Crystal & Space group & System & Method & Remark & Result \\
\hline
BaPbZr2O6 & P4/mmm & - & PBEsol & doubtful & mh* (harmonic average over directions) 1.517 mₑ \\
trigonal GeSiO₄ & P321 & - & PBEsol & doubtful & mh* (harmonic average over directions) 2.146 mₑ \\
rhombohedral ScSb₃Se₄Te₂ & R3m & - & LDA & - & mh* (harmonic average over directions) 0.277 mₑ; VRH shear modulus G 25.01 GPa; Hill-averaged Young's modulus 62.48 GPa; elastic stiffness coefficient c11 91.82 GPa; elastic stiffness coefficient c12 27.21 GPa \\
trigonal In₂AlP₃ & P3m1 & uniaxially strained by +0.8% along [0001] & GLLB-SC & - & mh* (harmonic average over directions) 0.252 mₑ \\
trigonal CsInMo₂O₈ & P3̄m1 & - & SCAN & doubtful & mh* (harmonic average over directions) 3.345 mₑ \\
monoclinic BiNbI₈ & C2/m & - & PBE+D3(BJ) & doubtful: the gap is so narrow that the bands may be inverted & mh* (harmonic average over directions) 0.597 mₑ \\
rhombohedral Sc₂InAl₂N₅ & R3̄m & - & PBEsol & - & mh* (harmonic average over directions) 0.642 mₑ \\
monoclinic Pb₄Mg₄S₇Se & Cm & - & WC & - & mh* (harmonic average over directions) 0.372 mₑ \\
trigonal Ga₃Al₃P₂As₄ & P3m1 & strained +1.12% in shear between [11̄00] and [0001] & PBEsol & - & mh* (harmonic average over directions) 0.194 mₑ; strain energy 0.295 meV per atom; τ 0.383 GPa \\
Zn2As2O7 & C2/m & - & PBEsol & - & mh* (harmonic average over directions) 1.878 mₑ \\
tetragonal Ga₂Al₂B₃As₇ & I4̄m2 & uniaxially strained by +2.4% along [100] & revTPSS & - & mh* (harmonic average over directions) 0.208 mₑ \\
orthorhombic Ge₃Si₇ & Imm2 & - & optB86b-vdW & - & mh* (harmonic average over directions) 0.177 mₑ \\
trigonal Ga₄TeSe₃ & P3m1 & ε_biax = +1% in the (0001) plane, all other strains zero & PBE+D3 & - & mh* (harmonic average over directions) 0.156 mₑ; strain energy 1.754 meV per atom; avg. in-plane stress (+ = tension) 0.977 GPa \\
Si2N2O & Cmc21 & +1.5% biaxial strain in the (010) plane & r2SCAN & - & mh* (harmonic average over directions) 2.086 mₑ \\
cubic hafnium(IV) silicate & F4̄3m & - & PBE & doubtful & mh* (harmonic average over directions) 2.019 mₑ \\
monoclinic CdZnCl₂Br₂ & Cm & - & LDA & - & mh* (harmonic average over directions) 1.080 mₑ \\